Q: What does r2SCAN+rVV10 give for Ge substituting for Si in Sc2Co3Si (P63/mmc) (1 in 6)?
A: The substitution energy E_sub is 0.56 eV.

Task: estimate the GGA-PBEsol result for Zr2Mo2C3 (R3m).
Answer: electronic DOS in a window of about ±0.2 eV centered on the Fermi energy 0.588 states/eV per atom, Hill shear modulus 40.08 GPa, Young's modulus (Voigt–Reuss–Hill average) 113.6 GPa, second-order elastic constant C11 371.1 GPa, second-order elastic constant C12 118.2 GPa and second-order elastic constant C13 177.0 GPa

Task: estimate the GGA-PBEsol result for an intermetallic MgCo4Ga3(11-20) slab (R-3m) (film 4.0 angstroms in thickness).
Answer: electronic DOS in a window of about ±0.2 eV centered on the Fermi energy 1.261 states/eV per atom, spin polarisation near the Fermi level -62.24 % and maximum site-projected spin moment 1.289 μB

Q: What does GGA-PBEsol give for an intermetallic Ti6RuFe(100) slab (I4/mmm) (film 6.3 angstroms in thickness)?
A: The electronic DOS in a window of about ±0.2 eV centered on the Fermi energy is 1.125 states/eV per atom.